Simulation summary

Formula; Theory; Remark; Upper limit to log₁₀ k at 100 °C (high-pressure limit, k in cm³ molecule⁻¹ s⁻¹); Upper limit to log₁₀ k at 200 °C (high-pressure limit, k in cm³ molecule⁻¹ s⁻¹); Upper limit to log₁₀ k at 300 °C (high-pressure limit, k in cm³ molecule⁻¹ s⁻¹); Upper limit to log₁₀ k at 400 °C (high-pressure limit, k in cm³ molecule⁻¹ s⁻¹)
the gas-phase ligand exchange WH3(O)F + BH3 → WH4(O) + BH2F; collision-limit rate theory on PW6B95-D3(BJ)//ωB97X-D3(BJ); "not checked against measurements; no saddle was found, and the real rate may be far lower"; -14.7; -13.3; -12.4; -11.8